GGA-PBEsol gives Ga6P2As3Sb (space group P-4m2) (+3% biaxial strain in the (001) plane, other dimensions held) (remark: without LO-TO splitting) an ω_max(Γ) of 327 cm^-1. HSE06 hybrid DFT gives LaYCuGe (space group Amm2) (remark: without LO-TO splitting) an ω_max(Γ) of 180 cm^-1. r2SCAN meta-GGA gives cristobalite-like BPO₄ (under 4 GPa pressure) (remark: without LO-TO splitting) an ω_max(Γ) of 1123 cm^-1. GGA-PBEsol predicts that ordered Sn₀.₁₂₅Ge₀.₆₂₅Si₀.₂₅ (space group Cmm2) (+1.5% biaxial strain parallel to (001)) (remark: without LO-TO splitting) has an ω_max(Γ) of 366 cm^-1. r2SCAN meta-GGA gives BaN₆ (space group Fddd) (remark: without LO-TO splitting) an ω_max(Γ) of 2163 cm^-1. GGA-PBEsol predicts that SrCaC₄N₄S₄ (space group C2) (remark: without LO-TO splitting) has an ω_max(Γ) of 2050 cm^-1. HSE06 hybrid DFT gives Nb₃Mn (space group Cmmm) (remark: without LO-TO splitting) an ω_max(Γ) of 258 cm^-1. PET-OMAD-S (machine-learned potential) predicts that Ca2MgBiAs (space group Cmc21) (remark: without LO-TO splitting) has an ω_max(Γ) of 277 cm^-1. r2SCAN meta-GGA predicts that KLi₂F₃ (space group I4/mmm) (in the unit cell of RbLi₂F₃) (remark: without LO-TO splitting) has an ω_max(Γ) of 479 cm^-1. r2SCAN meta-GGA predicts that TiCu₂Ni₂ (space group I4/mmm) (remark: without LO-TO splitting) has an ω_max(Γ) of 267 cm^-1. PET-OMAD-S+D3(BJ) (machine-learned potential) predicts that PbBrI (space group R3̄m) (remark: without LO-TO splitting) has an ω_max(Γ) of 135 cm^-1. vdW-DF gives AlGeTe₂ (space group R3̄m) (in the unit cell of InGeTe₂) (remark: without LO-TO splitting) an ω_max(Γ) of 175 cm^-1.